DFT results

α-AlF3(01-12) at its sixfold site, reaction Al* + 3 F* + 3 Hhfac(g) → Al vacancy + Al(hfac)3(g) + 3 HF(g) at a top Al atom (originally bonded to 6 F), 1.92 nm² cell; RPBE//r²SCAN+rVV10 (remark: r2SCAN+rVV10 missed its lab check on which materials etch); overall reaction energy, normalised to the number of atoms removed: 2.86 eV
fluorinated rutile SnO₂(110) (9.3 F/nm²), reaction Sn* + 4 F* + 3 HNMe2(g) → Sn vacancy + SnF(NMe2)3(g) + 3 HF(g) at a top Sn atom (originally bonded to 5 O and 1 F), 1.29 nm² cell; r²SCAN+rVV10 (remark: this method missed its lab check on which materials etch; sensitive to the slab's thickness); overall reaction energy, normalised to the number of atoms removed: 7.53 eV
amorphous-phase GaF₃, reaction Ga* + 3 F* + 2 HCOOH(g) → Ga vacancy + GaF(HCOO)2(g) + 2 HF(g) at a top Ga atom (originally bonded to 5 F), 1.39 nm² cell; RPBE//r²SCAN+rVV10 (remark: r2SCAN+rVV10 missed its lab check on which materials etch; one site of one small amorphous model); overall reaction energy, normalised to the number of atoms removed: 1.47 eV
SnF₄ surface with (001) orientation, reaction Sn* + 4 F* + 2 NMe3(g) → Sn vacancy + SnF4(NMe3)2(g) at a top Sn atom (originally bonded to 6 F), 1.65 nm² cell; r²SCAN+rVV10 (remark: not checked against measurements); overall reaction energy, normalised to the number of atoms removed: 1.49 eV
LiF(100), reaction Li* + F* + 2 PEt3(g) → Li vacancy + LiF(PEt3)2(g) at a top Li atom (originally bonded to 5 F), 1.18 nm² cell; r²SCAN+rVV10 (remark: not checked against measurements); overall reaction energy, normalised to the number of atoms removed: 2.69 eV